C diffusion into the Al-terminated Al<sub>3</sub>Ti(110) surface, 1.4 C atoms/nm², from its most stable site on the surface to that up to 2.15 Å deep | rev-vdW-DF2 + harmonic transition-state theory (remark: not checked against measurements) | log10 of the rate constant in s⁻¹ (200 °C): 8.4 | log10 of the rate constant in s⁻¹ (300 °C): 9.2 | log10 of the rate constant in s⁻¹ (400 °C): 9.8